Calculated properties

At the LDA level, La2YO2 (I4/mmm) shows an energy of formation of -2.2 eV/atom.
According to RPA@PBEsol, NbAl₃CN₃ (#156) (remark: doubtful: it includes the strain energy of another functional's geometry) has an energy of formation of -0.7 eV/atom.
At the PBEsol level, AgSbTe₂ (#38) shows an energy of formation of 0.0 eV/atom. When AgSbTe2 (Fm-3m) is measured, the formation enthalpy is -44.5 kJ/mol (298 K, EMF).
At the optB88-vdW level, TaW₄Ru₄ (#139) (remark: doubtful: it includes the strain energy of another functional's geometry) shows an energy of formation of 0.1 eV/atom.
At the LDA level, C₁₈H₁₀Cl₂N₂ (#14) (remark: doubtful: it includes the strain energy of another functional's geometry) shows an energy of formation of -0.1 eV/atom.
According to LAK, Pb₅GeO₈ (#2) (remark: doubtful: it includes the strain energy of another functional's geometry) has an energy of formation of -1.4 eV/atom.
At the HSE06 level, BaSP₂O₈ (#12) shows an energy of formation of -1.9 eV/atom.
At the BEEF-vdW level, Cu₅PO₄Te (#129) shows an energy of formation of -0.9 eV/atom.
According to HSE06, Y3N2 (R-3m) has an energy of formation of -1.4 eV/atom.
At the r2SCAN level, In₄Bi (#164) shows an energy of formation of 0.1 eV/atom.
At the vdW-DF2 level, Sn₄SO₇ (#146) shows an energy of formation of -1.2 eV/atom.
According to HSE06, Y₂TiCu₆ (#191) (remark: doubtful: it includes the strain energy of another functional's geometry) has an energy of formation of 0.0 eV/atom.
According to MACE-MPA-0 (machine-learned potential), AlB₅N₅Sb (#187) (remark: doubtful: it includes the strain energy of another functional's geometry) has an energy of formation of 2.2 eV/atom.
At the PBEsol level, Zn₃Hg₅Se₄Te₄ (#8) (P1-type order, 58% pairs of dissimilar atoms) shows an energy of formation of -0.3 eV/atom.
At the SevenNet-l3i5 (machine-learned potential) level, CrRuP (#62) shows an energy of formation of -0.4 eV/atom.
At the r2SCAN level, La3ScTi5Ga6 (F222) (remark: doubtful: it includes the strain energy of another functional's geometry) shows an energy of formation of -0.5 eV/atom.
According to BEEF-vdW, TiNbO₄ (#12) (remark: doubtful: it includes the strain energy of another functional's geometry) has an energy of formation of -2.8 eV/atom.
According to PBEsol, Cs₂SnBrCl₃I₂ (#39) has an energy of formation of -1.4 eV/atom.
According to LDA, SnCl₂O₃S₂ (#152) (remark: doubtful: it relaxed to a cell whose proportions differ from the given one's by over 8%) has an energy of formation of -1.1 eV/atom.
At the vdW-DF2 level, MgHg4Zn2Te7 (Imm2) (remark: doubtful: it includes the strain energy of another functional's geometry) shows an energy of formation of -0.2 eV/atom.
According to PBEsol, CuCoPtPd (#47) has an energy of formation of 0.0 eV/atom.
According to SevenNet-l3i5 (machine-learned potential), Co5Ni3Pt2 (Amm2) has an energy of formation of 0.0 eV/atom.
According to r2SCAN, ZrVNbSb (#139) has an energy of formation of -0.2 eV/atom.
According to PBEsol, Cd₃Mg₂S₃Te₂ (#119) has an energy of formation of -0.7 eV/atom.